First-principles data

Ag₂RbCsS₂ [P4mm] by PBEsol+D4 → frequency of the lowest Γ-point optical mode (negative values denote imaginary frequencies) 54.33 cm^-1
SnCdPb₂Te₄ [R-3m] by BEEF-vdW → ΔH_f -0.36 eV/atom
Pd₂TaP₂ [P-3m1] by DFT (r2SCAN) → ΔH_f -0.50 eV/atom
In₂ScKI₅Cl [P1] by PET-MAD-S 1.6 (machine-learned potential) (remark: without LO-TO splitting) → highest-frequency Γ mode without LO–TO splitting 286 cm^-1
Cd2AgSn [F-43m] by PET-OMAD-S (machine-learned potential) → average volume per atom 21.2 Å³ per atom
Ba2NiCuAs2 [P-6m2], on the lattice of Ba2NiAuAs2 by DFT (r2SCAN) (remark: doubtful: two programs disagree under PBEsol) → intraband plasma frequency ω_p (E ∥ c) 0.247 eV, ρ_0λ along c 757.5 10⁻¹⁶ Ω m²
BiLu₂Te [R-3m] by SevenNet-l3i5 (machine-learned potential) → frequency of the lowest Γ-point optical mode (negative values denote imaginary frequencies) 62.96 cm^-1
Sn₃MgO₄ [I4mm] by MVS (remark: doubtful) → average electron effective mass 0.29 m₀
Sr2MgSbAs [Cmc21] by AK13 → average electron effective mass 0.41 m₀
Cu₄RhMo [F-43m] by PET-OMAD-S (machine-learned potential) → longitudinal wave velocity of the polycrystalline aggregate 5.560 km s⁻¹, polycrystalline transverse sound velocity 2.810 km s⁻¹, θ_D from elastic constants 407.7 K
TlCuMg₄ [I422] by HLE17 → calculated electronic band gap 0.00 eV
Cu₂PtTi [Cmcm] by hybrid DFT (HSE06) → calculated electronic band gap 0.00 eV
V₃ScO₆ [R3] by MACE-MPA-0 (machine-learned potential) → average volume per atom 11.0 Å³ per atom
InZnSc₂ [P4/mmm] by hybrid DFT (HSE06) → C13 63.30 GPa, C33 101.0 GPa, C44 77.33 GPa, Hill-averaged Poisson ratio 0.249, longitudinal wave velocity of the polycrystalline aggregate 5.007 km s⁻¹, polycrystalline transverse sound velocity 2.893 km s⁻¹
Pb6S3SeTe2 [C2/m], +1.8% shear strain between [010] and [100] by DFT-PBEsol → E(ε) − E(0) 1.563 meV atom⁻¹, shear stress 0.974 GPa
lanthanum copper oxytelluride [P4/nmm] by DFT-PBEsol → frequency of the lowest Γ-point optical mode (negative values denote imaginary frequencies) 23.79 cm^-1